DFT results

amorphous InGaZnO4 after 0.9 per nm² O-to-2 F replacements on the bare surface, recoil ejection of InF from the surface, kick along the outward normal to the group InF as a whole with ligands that it shared with its neighbours, which has 3 In-O and 1 F-Ga bonds to the surface and whose In lies 1.10 Å below the highest atom, 1.16 nm² cell at 0 K
functional: r2SCAN molecular dynamics
remark: not checked against measurements; a learned potential made the glass
outward translational energy of desorbed InF (estimated, 13.1 eV recoil): 0.46 eV